DFT results

Calculations on MnTi$_3$Sn$_2$(PO$_4$)$_6$ (R3, No. 146) with r2SCAN+U yield a μ_Mn of 4.18 μB.
With r2SCAN+U, we obtain for RbFeScF6 (C2) an electron DOS effective mass of 14 m_e, a CB effective density of states at 300 K of 1.3e+21 cm⁻³, an energy offset of the next same-spin conduction band of 0.12 eV, an opposite-spin CB edge relative to the overall CB minimum of 0.06 eV, a m$_h$* (DOS) of 34 m_e and a VB effective density of states at 300 K of 4.9e+21 cm⁻³.
Calculations on LaTi2Co2 (I4/mmm) with DFT-r2SCAN yield a density of states at the Fermi energy of 0.85 per eV per atom.
Calculations on ScAu2Al2 (P4/nmm) with DFT-r2SCAN yield a ratio of absorption cross-section to particle volume for a small sphere suspended in water at wavelengths of 400 to 700 nm of 16 μm²/μm³ and a ratio of absorption cross-section to particle volume for a small sphere suspended in water at wavelengths of 700 to 1350 nm of 6.9 μm²/μm³.